Relaxed structures from a DFT study of interstitial H near the interface of amorphous La2O3 on amorphous HfO2

They can include metastable forms and reference structures, such as a clean host or a free molecule. Learned potentials proposed many of the starting structures, and made any amorphous part.

A periodic cell (HHf40La36O134, charge -1), relaxed in r2SCAN:
211
Lattice="11 0 0 0 11 0 0 0 24.8596" pbc="T T T"
La 1.97 9.14 0.094
La 1.222 4.696 0.317
O 4.431 6.143 0.308
Hf 9.67 7.095 0.35
O 8.279 2.15 0.367
O 0.589 7.336 0.875
La 7.619 10.536 0.924
O 0.716 10.812 0.862
La 4.368 1.923 1.101
O 8.859 8.502 1.441
O 0.322 3.01 1.5
La 7.581 4.328 1.47
O 5.907 8.539 1.599
O 9.499 5.608 1.726
O 2.903 8.529 2.057
O 6.001 0.571 2.257
O 3.765 3.774 2.379
La 4.056 5.989 2.861
La 0.757 0.761 2.963
O 6.386 5.679 3.049
O 3.248 0.815 3.126
La 4.561 9.761 3.231
La 0.816 7.917 3.349
O 9.482 0.116 3.377
La 7.694 7.678 3.407
O 8.152 3.425 3.534
La 10.593 4.239 3.68
O 1.598 5.809 3.738
La 7.553 1.183 4.02
O 9.739 7.794 4.433
O 0.965 2.546 4.532
La 3.452 2.755 4.535
O 6.638 9.423 4.502
O 1.135 9.985 4.453
O 3.932 8.13 4.962
O 4.29 4.906 5.064
O 5.761 2.218 5.276
La 6.623 4.458 5.297
La 9.874 10.038 5.667
O 7.321 6.621 5.779
O 9.969 4.328 5.863
O 8.525 0.913 6.177
La 2.67 10.46 6.223
La 2.641 6.37 6.332
O 0.686 7.63 6.446
La 5.738 8.227 6.547
La 9.601 6.538 6.599
O 2.825 1.882 6.738
La 0.453 2.561 6.904
O 0.591 10.822 7.139
O 5.134 10.439 7.154
La 6.635 1.214 7.455
O 8.94 8.782 7.501
O 1.662 4.511 7.612
O 3.088 8.687 7.803
O 6.492 3.543 7.908
O 4.318 5.796 7.912
La 3.92 3.478 8.226
La 0.7 8.767 8.512
O 9.617 6.066 8.934
O 5.902 8.078 9.117
O 0.488 2.329 9.272
La 4.369 9.934 9.385
O 7.492 0.266 9.542
O 4.525 1.369 9.531
La 7.706 4.842 9.555
La 8.069 8.946 9.615
La 0.565 4.893 9.874
La 3.973 6.565 10.018
O 1.707 7.04 9.967
O 2.094 10.322 9.982
O 10.235 9.533 10.177
La 9.819 0.922 10.355
O 2.853 3.991 10.351
O 9.104 3.382 10.477
La 2.198 1.481 10.64
O 5.857 4.169 11.068
La 6.151 1.819 11.292
O 3.925 8.565 11.568
La 1.299 8.907 11.78
O 7.921 5.815 11.853
O 8.384 1.249 12.152
O 0.27 1.864 12.214
O 7.686 9.579 12.305
O 3.891 1.66 12.357
O 0.92 4.817 12.409
O 4.33 5.869 12.395
O 10.772 7.229 12.427
H 10.707 10.601 12.377
La 9.539 3.408 12.824
La 3.02 3.877 12.827
Hf 6.299 5.145 12.83
La 8.63 7.68 13.122
O 2.067 10.775 13.213
O 7.107 3.3 13.315
Hf 4.208 7.707 13.346
Hf 8.043 0.005 13.63
O 6.034 0.761 13.603
O 2.207 7.559 13.639
O 6.204 7.172 13.664
Hf 0.346 0.634 13.948
Hf 0.725 6.237 13.859
Hf 3.869 0.373 14.001
O 4.419 9.443 14.437
O 9.678 9.878 14.378
O 9.569 1.576 14.483
O 5.205 4.387 14.52
O 1.421 2.283 14.607
O 10.6 4.557 14.731
O 2.363 5.051 14.911
O 7.868 5.82 14.863
Hf 6.269 2.454 14.962
O 4.2 1.994 15.079
O 10.248 7.201 15.053
O 4.437 7.057 15.498
O 7.54 8.904 15.521
O 7.496 0.775 15.675
Hf 6.523 7.082 15.781
Hf 1.123 3.664 15.942
O 2.757 10.871 15.931
O 8.066 3.354 16.044
Hf 4.098 4.895 16.143
Hf 9.625 8.83 16.133
O 0.039 0.175 16.183
Hf 9.361 5.368 16.162
Hf 3.949 9.09 16.436
O 5.141 0.019 16.512
Hf 9.324 1.414 16.594
O 5.463 2.985 16.895
O 2.906 3.424 16.883
O 0.362 5.685 16.919
O 8.636 7.13 17.082
Hf 6.831 10.24 17.058
Hf 3.777 1.52 17.18
O 10.673 2.913 17.17
O 5.914 5.552 17.228
O 2.216 8.378 17.174
O 5.717 8.411 17.306
O 8.839 10.448 17.44
Hf 1.432 10.378 17.51
O 3.33 6.049 17.659
O 10.847 8.95 17.722
Hf 7.124 3.621 17.877
O 1.86 1.38 18.074
O 8.759 4.847 18.086
O 7.979 1.821 18.206
Hf 1.412 6.615 18.297
O 3.487 10.307 18.286
O 1.425 4.52 19.018
Hf 4.839 6.264 18.973
O 6.26 10.326 19.007
O 10.16 1.024 19.227
O 4.624 1.683 19.153
Hf 0.574 2.638 19.167
Hf 8.879 6.495 19.205
O 8.48 8.493 19.219
Hf 9.872 9.993 19.34
O 0.959 10.242 19.556
O 6.851 6.501 19.663
O 10.848 6.963 19.666
O 4.461 4.562 19.845
O 7.038 3.402 19.879
Hf 4.475 10.783 19.952
O 2.715 6.65 20.113
O 4.791 7.943 20.11
Hf 6.694 8.627 20.159
O 9.939 3.308 20.318
Hf 8.457 1.839 20.355
O 1.725 2.612 20.842
Hf 5.265 2.833 20.795
Hf 2.436 4.679 20.826
O 8.465 10.72 20.792
O 3.177 9.65 21.205
O 9.068 5.847 21.302
O 10.344 9.11 21.263
O 5.756 9.951 21.424
O 0.648 5.207 21.513
Hf 1.237 9.934 21.473
O 6.715 1.666 21.645
O 4.13 1.056 21.664
O 7.571 7.931 21.813
Hf 10.82 7.017 21.942
Hf 3.614 7.63 21.858
O 3.734 3.501 22.028
Hf 10.113 4.029 22.276
O 6.124 4.225 22.31
O 9.104 2.174 22.419
O 1.54 8.111 22.44
Hf 7.357 5.928 22.504
Hf 8.57 9.554 22.544
O 2.984 5.833 22.618
O 1.083 0.444 22.667
O 5.381 6.668 22.697
Hf 2.485 2.007 22.809
Hf 4.992 10.69 23.132
O 0.656 3.125 23.363
O 8.398 4.373 23.428
O 9.713 8.072 23.386
Hf 7.261 2.544 23.49
Hf 4.514 4.755 23.622
O 10.611 5.731 23.671
O 4.118 8.798 23.672
O 6.702 9.415 23.853
O 9.08 10.728 23.974
O 3.353 0.559 24.124
O 6.057 0.965 24.202
O 3.08 3.373 24.377
O 7.427 6.604 24.454
La 10.486 1.429 24.566
Hf 5.694 7.727 24.664
O 5.858 3.606 24.768

A periodic cell (HHf40La36O134, charge -1), relaxed in r2SCAN:
211
Lattice="11 0 0 0 11 0 0 0 24.8596" pbc="T T T"
La 1.975 9.17 0.095
La 1.22 4.705 0.316
O 4.427 6.165 0.298
O 8.276 2.169 0.372
Hf 9.671 7.12 0.35
O 0.588 7.368 0.872
La 7.604 10.557 0.915
O 0.716 10.829 0.889
La 4.361 1.956 1.103
O 0.321 3.028 1.508
La 7.574 4.367 1.473
O 8.862 8.524 1.452
O 5.898 8.575 1.587
O 9.504 5.629 1.723
O 2.893 8.561 2.069
O 5.995 0.608 2.255
O 3.722 3.821 2.371
La 4.032 6.032 2.856
La 0.749 0.81 2.981
O 6.371 5.729 3.054
O 3.239 0.853 3.151
La 4.552 9.803 3.239
La 0.787 7.979 3.344
O 9.478 0.168 3.409
La 7.682 7.725 3.426
O 8.149 3.482 3.546
La 10.588 4.286 3.691
O 1.571 5.879 3.755
La 7.542 1.24 4.016
La 3.442 2.812 4.545
O 9.723 7.86 4.465
O 6.618 9.46 4.511
O 1.093 10.037 4.489
O 0.955 2.595 4.56
O 3.893 8.209 4.99
O 4.272 4.972 5.062
O 5.746 2.277 5.251
La 6.595 4.524 5.311
La 9.851 10.1 5.692
O 7.308 6.692 5.82
O 9.986 4.39 5.876
O 8.451 0.931 6.198
La 2.65 10.538 6.239
La 2.616 6.448 6.356
O 0.667 7.691 6.502
La 9.598 6.589 6.631
La 5.682 8.281 6.573
O 2.818 1.975 6.758
La 0.479 2.663 6.94
O 5.06 10.514 7.117
O 0.539 10.949 7.185
La 6.543 1.267 7.437
O 1.661 4.595 7.639
O 9.089 8.848 7.659
O 3.031 8.814 7.826
O 6.43 3.608 7.865
O 4.317 5.924 7.929
La 3.899 3.571 8.285
La 0.634 8.901 8.526
O 9.596 6.009 8.933
O 5.881 8.211 9.101
O 0.48 2.463 9.383
La 4.332 10.052 9.414
O 7.425 0.251 9.526
O 4.502 1.447 9.535
La 7.658 4.846 9.544
La 8.034 8.93 9.732
La 0.577 5.031 9.918
O 1.684 7.18 9.964
O 2.044 10.397 10.036
La 3.981 6.706 10.052
La 9.709 0.98 10.168
O 2.915 4.242 10.361
O 10.231 9.599 10.398
O 8.881 3.258 10.522
La 2.111 1.495 10.788
O 5.863 4.151 11.128
La 6.217 1.855 11.296
O 3.907 8.697 11.62
O 7.788 6.064 11.656
La 1.284 8.855 11.77
O 8.409 1.152 12.15
O 0.112 1.282 12.218
O 4.512 5.991 12.349
O 10.715 7.009 12.263
O 7.653 9.563 12.315
O 3.898 1.718 12.359
O 0.85 4.501 12.362
La 3.219 4.042 12.726
Hf 6.396 5.226 12.825
La 9.639 3.18 12.869
O 2.251 7.106 13.125
La 8.669 7.7 13.1
O 2.103 10.725 13.206
O 7.242 3.36 13.326
Hf 4.174 7.796 13.428
O 6.089 0.859 13.564
Hf 8.06 10.968 13.648
Hf 0.686 6.071 13.697
O 6.237 7.237 13.691
Hf 3.949 0.378 13.962
O 9.923 9.86 14.095
Hf 0.464 0.54 14.157
O 4.767 9.548 14.389
O 5.228 4.37 14.451
O 9.607 1.48 14.559
O 1.329 2.255 14.644
O 10.581 4.52 14.719
O 7.926 5.838 14.801
Hf 6.314 2.494 14.932
O 2.378 5.003 14.871
H 2.783 8.501 14.867
O 10.366 7.233 14.99
O 4.221 1.979 15.069
O 7.708 8.962 15.42
O 4.501 6.979 15.472
O 7.497 0.768 15.669
Hf 6.574 7.125 15.732
O 2.727 10.862 15.879
Hf 1.139 3.699 15.971
O 8.071 3.324 16.058
Hf 4.137 4.871 16.108
Hf 9.406 5.425 16.142
Hf 9.758 8.91 16.051
O 10.997 10.977 16.201
Hf 3.908 9.078 16.301
O 5.131 0.04 16.519
Hf 9.287 1.423 16.679
O 5.459 3.034 16.859
O 2.917 3.413 16.868
O 0.394 5.657 16.906
O 8.73 7.185 17.043
Hf 6.82 10.229 17.013
Hf 3.784 1.511 17.162
O 10.679 2.896 17.164
O 5.956 5.56 17.204
O 5.76 8.429 17.177
O 2.278 8.358 17.356
O 8.829 10.42 17.432
O 3.342 5.996 17.633
Hf 1.472 10.33 17.573
O 10.865 8.91 17.748
Hf 7.111 3.663 17.862
O 1.842 1.373 18.032
O 8.765 4.875 18.045
O 7.897 1.816 18.209
Hf 1.44 6.626 18.295
O 3.486 10.375 18.271
Hf 4.846 6.255 18.937
O 1.434 4.484 19.01
O 6.263 10.295 18.981
O 10.109 1.043 19.099
O 4.642 1.701 19.145
Hf 0.587 2.617 19.154
Hf 8.9 6.512 19.181
O 8.483 8.494 19.233
Hf 9.853 10.003 19.316
O 6.861 6.508 19.634
O 0.926 10.314 19.578
O 10.861 6.942 19.667
O 4.474 4.57 19.839
O 7.048 3.433 19.873
Hf 4.489 10.795 19.931
O 2.711 6.637 20.095
O 4.788 7.933 20.075
Hf 6.691 8.614 20.154
Hf 8.447 1.855 20.338
O 9.95 3.285 20.316
O 1.728 2.588 20.843
Hf 5.272 2.845 20.785
Hf 2.437 4.669 20.812
O 8.496 10.751 20.79
O 10.347 9.102 21.249
O 3.166 9.646 21.157
O 9.07 5.848 21.293
O 5.753 9.945 21.413
O 0.655 5.197 21.512
Hf 1.234 9.935 21.478
O 6.718 1.677 21.635
O 4.133 1.054 21.659
Hf 3.618 7.636 21.834
O 7.576 7.939 21.814
Hf 10.826 7.014 21.934
O 3.738 3.502 22.02
Hf 10.113 4.031 22.274
O 6.128 4.236 22.313
O 9.097 2.186 22.422
O 1.546 8.111 22.433
Hf 7.364 5.939 22.504
Hf 8.582 9.562 22.534
O 2.994 5.84 22.597
O 1.091 0.429 22.694
O 5.387 6.683 22.688
Hf 2.487 2.009 22.807
Hf 5 10.705 23.123
O 0.653 3.122 23.365
O 8.402 4.389 23.433
O 9.721 8.081 23.38
Hf 7.262 2.562 23.49
Hf 4.514 4.772 23.612
O 10.616 5.74 23.669
O 4.117 8.816 23.653
O 6.704 9.433 23.844
O 9.084 10.731 23.974
O 3.364 0.573 24.129
O 6.06 0.984 24.197
O 3.079 3.389 24.367
O 7.427 6.623 24.456
La 10.482 1.437 24.574
Hf 5.692 7.748 24.655
O 5.854 3.627 24.775

A periodic cell (HHf40La36O134, charge -1), relaxed in r2SCAN:
211
Lattice="11 0 0 0 11 0 0 0 24.8596" pbc="T T T"
La 1.969 9.137 0.116
La 1.216 4.671 0.338
O 4.412 6.146 0.298
O 8.264 2.148 0.378
Hf 9.664 7.095 0.369
O 0.579 7.343 0.894
La 7.596 10.534 0.935
O 0.702 10.797 0.886
La 4.348 1.928 1.1
O 0.304 2.997 1.509
La 7.569 4.34 1.482
O 8.843 8.493 1.464
O 5.882 8.555 1.6
O 9.503 5.593 1.727
O 2.887 8.523 2.085
O 5.992 0.592 2.267
O 3.658 3.803 2.341
La 4.021 5.994 2.841
La 0.737 0.776 2.979
O 3.231 0.833 3.093
O 6.355 5.699 3.05
La 4.538 9.781 3.257
O 9.465 0.135 3.398
La 7.657 7.705 3.446
La 0.783 7.961 3.368
O 8.139 3.459 3.563
La 10.573 4.263 3.703
O 1.556 5.859 3.789
La 7.543 1.214 4.026
O 0.945 2.569 4.543
La 3.431 2.758 4.524
O 9.707 7.84 4.469
O 6.584 9.429 4.519
O 1.106 10.023 4.496
O 4.259 4.919 5.019
O 3.843 8.208 5.022
O 5.73 2.238 5.261
La 6.572 4.49 5.327
La 9.861 10.07 5.71
O 7.297 6.653 5.82
O 9.991 4.365 5.891
O 8.459 0.906 6.203
La 2.578 6.38 6.304
La 2.653 10.423 6.3
O 0.66 7.688 6.481
La 9.583 6.569 6.623
La 5.636 8.197 6.622
O 2.815 1.908 6.722
La 0.484 2.591 6.915
O 5.046 10.433 7.172
O 0.546 10.873 7.205
La 6.532 1.209 7.433
O 1.661 4.537 7.608
O 9.079 8.832 7.649
O 4.348 5.857 7.818
O 6.471 3.548 7.891
O 3.056 8.642 7.893
La 3.882 3.506 8.242
La 0.636 8.809 8.557
O 9.577 6.077 8.94
O 5.916 8.121 9.129
O 0.549 2.365 9.331
O 7.423 0.253 9.525
O 4.446 1.425 9.514
La 4.372 9.966 9.503
La 7.692 4.824 9.56
La 8.06 8.932 9.709
La 0.505 4.917 9.908
La 3.892 6.597 9.938
O 1.602 7.077 10.005
O 2.074 10.328 10.011
La 9.737 1.003 10.187
O 2.872 4.183 10.32
O 10.237 9.635 10.391
O 9.204 3.432 10.508
La 2.18 1.442 10.736
O 5.924 4.116 11.09
La 6.098 1.732 11.294
O 3.787 8.449 11.515
O 7.854 5.967 11.744
La 1.297 8.855 11.779
H 4.685 10.784 11.89
O 8.396 1.227 12.117
O 0.112 1.351 12.229
O 4.445 5.913 12.318
O 7.687 9.587 12.336
O 3.841 1.945 12.394
O 0.836 4.678 12.415
O 10.769 7.146 12.395
La 3.099 4.048 12.755
Hf 6.37 5.15 12.799
La 9.634 3.265 12.875
La 8.649 7.699 13.124
O 2.082 10.786 13.164
Hf 4.222 7.705 13.31
O 7.226 3.355 13.358
Hf 8.095 0.029 13.626
O 6.127 0.847 13.601
O 2.219 7.473 13.602
O 6.224 7.204 13.674
Hf 3.984 0.362 13.75
Hf 0.697 6.187 13.847
Hf 0.457 0.595 14.149
O 9.904 9.881 14.14
O 4.424 9.441 14.399
O 5.195 4.37 14.472
O 9.595 1.508 14.552
O 1.306 2.306 14.657
O 10.574 4.567 14.753
Hf 6.289 2.48 14.948
O 2.349 5.056 14.913
O 7.888 5.84 14.855
O 4.245 1.871 15.051
O 10.302 7.242 15.053
O 4.438 7.045 15.468
O 7.663 8.934 15.464
O 7.498 0.756 15.697
Hf 6.534 7.11 15.745
O 2.691 10.826 15.938
Hf 1.113 3.727 16.007
O 8.068 3.327 16.081
Hf 4.111 4.892 16.115
Hf 9.729 8.93 16.078
O 10.975 0.011 16.217
Hf 9.357 5.414 16.178
Hf 3.941 9.11 16.389
O 5.124 10.965 16.554
Hf 9.283 1.422 16.682
O 2.923 3.398 16.833
O 5.447 3.001 16.866
O 0.369 5.666 16.926
Hf 3.766 1.484 17.115
O 8.703 7.172 17.091
Hf 6.841 10.218 17.052
O 10.671 2.894 17.185
O 5.921 5.561 17.199
O 2.231 8.346 17.189
O 5.743 8.418 17.228
O 8.836 10.417 17.462
O 3.325 6.016 17.645
Hf 1.45 10.326 17.568
O 10.858 8.901 17.759
Hf 7.092 3.635 17.879
O 1.853 1.359 18.05
O 8.739 4.855 18.08
O 7.901 1.802 18.223
Hf 1.418 6.628 18.299
O 3.475 10.265 18.304
O 1.428 4.476 18.998
Hf 4.831 6.246 18.958
O 6.263 10.287 19.008
O 10.117 1.025 19.132
O 4.623 1.666 19.138
Hf 0.579 2.602 19.169
Hf 8.886 6.504 19.198
O 8.475 8.49 19.258
Hf 9.857 9.988 19.35
O 6.844 6.496 19.641
O 0.933 10.279 19.596
O 10.853 6.936 19.676
O 4.461 4.549 19.833
O 7.033 3.41 19.885
Hf 4.478 10.773 19.942
O 2.7 6.632 20.095
O 4.776 7.922 20.098
Hf 6.681 8.598 20.174
O 9.944 3.273 20.329
Hf 8.441 1.839 20.36
O 1.72 2.585 20.848
Hf 5.255 2.816 20.783
Hf 2.427 4.661 20.814
O 8.495 10.739 20.814
O 3.166 9.637 21.196
O 9.062 5.834 21.309
O 10.341 9.086 21.273
O 5.746 9.934 21.426
O 0.645 5.182 21.512
Hf 1.23 9.918 21.5
O 6.706 1.66 21.643
O 4.124 1.041 21.663
O 7.565 7.919 21.828
Hf 3.612 7.623 21.857
O 3.729 3.49 22.016
Hf 10.818 6.997 21.954
Hf 10.107 4.016 22.287
O 6.12 4.216 22.317
O 9.086 2.171 22.431
Hf 7.356 5.918 22.52
O 1.539 8.091 22.453
O 2.986 5.822 22.595
Hf 8.571 9.541 22.555
O 1.074 0.427 22.693
O 5.379 6.664 22.697
Hf 2.478 1.996 22.81
Hf 4.986 10.684 23.133
O 0.645 3.107 23.373
O 8.395 4.37 23.446
O 9.708 8.059 23.398
Hf 7.249 2.543 23.5
Hf 4.506 4.752 23.614
O 10.616 5.721 23.679
O 4.11 8.792 23.669
O 6.694 9.412 23.857
O 9.072 10.712 23.99
O 3.349 0.553 24.129
O 6.047 0.964 24.203
O 3.072 3.365 24.362
O 7.417 6.599 24.47
La 10.472 1.416 24.58
Hf 5.686 7.727 24.67
O 5.845 3.611 24.78

A periodic cell (HHf40La36O134, net moment 1 μB), relaxed in r2SCAN:
211
Lattice="11 0 0 0 11 0 0 0 24.8596" pbc="T T T"
La 2.01 9.138 0.089
La 1.228 4.674 0.295
O 4.442 6.16 0.285
Hf 9.678 7.111 0.326
O 8.297 2.155 0.363
O 0.611 7.342 0.841
La 7.63 10.542 0.917
O 0.714 10.775 0.873
La 4.367 1.928 1.066
La 7.618 4.336 1.444
O 0.299 3.008 1.485
O 8.914 8.508 1.478
O 5.92 8.555 1.595
O 9.514 5.644 1.741
O 2.902 8.502 2.106
O 5.996 0.566 2.271
O 3.626 3.787 2.322
La 4.028 5.956 2.767
La 0.714 0.76 2.963
O 6.357 5.691 3.025
O 3.221 0.8 3.101
La 0.724 7.977 3.257
La 4.552 9.777 3.251
O 9.443 0.106 3.407
La 7.692 7.67 3.416
O 8.148 3.454 3.549
La 10.582 4.269 3.688
O 1.539 5.906 3.8
La 7.546 1.223 4.023
O 0.931 2.551 4.524
La 3.415 2.72 4.509
O 9.731 7.798 4.521
O 6.547 9.332 4.529
O 1.045 9.996 4.497
O 4.239 4.903 4.984
O 3.741 8.318 5.221
O 5.714 2.201 5.266
La 6.556 4.48 5.293
La 9.833 10.033 5.715
O 7.304 6.62 5.821
O 10.009 4.357 5.886
O 8.422 0.88 6.221
La 2.517 6.304 6.211
La 2.599 10.433 6.29
La 5.656 8.172 6.612
O 2.779 1.858 6.707
La 9.558 6.528 6.67
O 0.661 7.641 6.672
La 0.422 2.534 6.906
O 5.023 10.413 7.212
O 0.494 10.843 7.215
La 6.505 1.222 7.449
O 1.661 4.466 7.578
O 4.295 5.99 7.739
O 9.086 8.799 7.694
O 6.404 3.61 7.8
O 3.006 8.76 8.105
La 3.892 3.502 8.203
La 0.565 8.838 8.651
O 9.498 5.956 9
O 5.857 8.098 9.118
O 0.304 2.333 9.315
O 4.566 1.498 9.466
La 4.422 10.119 9.529
O 7.278 0.09 9.578
La 7.588 4.748 9.558
La 7.975 8.818 9.725
La 0.621 4.907 9.81
La 3.958 6.675 9.932
O 2.048 10.372 10.02
O 1.645 7.078 10.072
La 9.551 0.853 10.239
O 2.978 4.303 10.204
O 8.505 2.935 10.462
O 10.194 9.353 10.536
La 1.919 1.506 10.831
O 5.844 4.192 11.15
La 6.193 1.881 11.343
O 3.934 8.629 11.549
O 0.819 3.889 11.921
O 8.111 5.574 11.919
La 1.419 8.704 11.873
O 10.924 1.215 12.167
O 7.532 9.259 12.224
O 8.332 0.991 12.337
O 3.812 1.769 12.296
O 4.467 5.997 12.338
La 3.063 4.091 12.626
La 9.595 3.328 12.788
O 0.105 6.933 12.808
Hf 6.367 5.135 12.924
La 8.839 7.455 13.025
O 1.978 10.701 13.122
Hf 4.401 7.803 13.345
O 7.142 3.233 13.356
O 5.925 0.735 13.585
Hf 7.737 10.652 13.591
O 6.364 7.17 13.664
O 2.458 7.561 13.75
Hf 0.341 0.532 14.031
Hf 3.714 0.523 13.954
O 9.761 10.062 14.065
O 1.788 2.042 14.325
O 4.443 9.601 14.371
O 5.185 4.389 14.482
O 10.686 4.722 14.644
Hf 0.874 6.65 14.62
O 10.225 2.095 14.795
O 7.84 5.671 14.842
O 2.319 5.001 14.859
Hf 6.321 2.371 14.979
O 4.286 2.006 15.117
O 9.912 7.246 15.118
H 0.708 8.683 15.202
O 7.655 9.027 15.401
O 7.714 0.809 15.534
O 4.573 7.205 15.488
Hf 1.045 3.407 15.556
Hf 6.664 7.112 15.801
O 2.798 10.897 15.93
Hf 9.86 9.097 15.966
O 8.099 3.337 16.108
Hf 4.076 4.761 16.138
Hf 9.344 5.347 16.146
O 0.032 0.048 16.157
Hf 4.066 9.147 16.371
O 5.27 0.108 16.526
Hf 9.382 1.529 16.728
O 2.766 3.328 16.745
O 0.406 6.004 16.747
O 5.42 3.059 16.911
O 10.791 3.053 17.148
O 8.443 7.016 17.107
Hf 6.928 10.281 17.07
Hf 3.797 1.52 17.18
O 5.918 5.552 17.212
O 2.386 8.381 17.246
O 5.847 8.495 17.273
O 8.918 10.461 17.397
Hf 1.512 10.324 17.523
O 3.34 5.987 17.59
O 10.911 8.928 17.715
Hf 7.103 3.694 17.888
O 1.877 1.339 18.068
O 8.842 4.797 18.11
O 7.87 1.805 18.186
Hf 1.447 6.657 18.296
O 3.567 10.364 18.261
O 10.16 1.093 18.938
Hf 4.838 6.276 18.918
O 1.438 4.602 18.987
O 6.332 10.354 19.021
Hf 0.655 2.695 19.078
Hf 8.881 6.513 19.149
O 4.658 1.712 19.154
O 8.511 8.53 19.192
Hf 9.904 10.025 19.28
O 6.864 6.503 19.648
O 10.856 6.962 19.65
O 0.966 10.299 19.553
O 4.496 4.581 19.814
O 7.085 3.447 19.882
Hf 4.538 10.809 19.942
O 2.763 6.678 20.079
O 4.812 7.97 20.057
Hf 6.718 8.616 20.129
Hf 8.486 1.872 20.318
O 10.021 3.252 20.312
O 1.79 2.652 20.789
Hf 5.297 2.857 20.782
Hf 2.466 4.709 20.805
O 8.597 10.809 20.767
O 10.374 9.113 21.234
O 3.213 9.676 21.182
O 9.09 5.83 21.29
O 5.812 9.951 21.421
O 0.682 5.221 21.509
Hf 1.265 9.941 21.459
O 6.753 1.683 21.617
O 4.174 1.072 21.659
Hf 3.656 7.654 21.827
O 7.62 7.948 21.786
Hf 10.834 7.028 21.911
O 3.769 3.525 22.007
Hf 10.133 4.043 22.26
O 6.155 4.237 22.311
O 9.116 2.201 22.415
O 1.572 8.117 22.414
Hf 7.392 5.94 22.491
Hf 8.616 9.577 22.502
O 1.107 0.457 22.645
O 3.03 5.856 22.579
O 5.423 6.693 22.682
Hf 2.513 2.023 22.767
Hf 5.021 10.697 23.119
O 0.677 3.126 23.339
O 8.417 4.386 23.44
O 9.744 8.101 23.373
Hf 7.287 2.556 23.476
Hf 4.539 4.769 23.598
O 10.622 5.74 23.66
O 4.142 8.812 23.661
O 6.724 9.423 23.85
O 9.085 10.737 23.958
O 3.371 0.569 24.11
O 6.074 0.98 24.193
O 3.1 3.378 24.341
La 10.508 1.421 24.537
O 7.467 6.629 24.451
Hf 5.726 7.747 24.65
O 5.869 3.622 24.777
